DFT results

r2SCAN+D3(BJ) gives CCuNO in Cmcm an effective mass of electrons of 0.58 m_e.
HISS gives AsBiCaSrZn in Cmc2_1 an effective mass of electrons of 0.29 m_e.